Calculated properties

PuOF (P4/nmm) / HISS / net magnetic moment μ: 1.67 μB/atom